First-principles data

According to MACE-MPA-0 (machine-learned potential), InSn2Sb3 (Cm) has a volume per atom of 37 Å3/atom.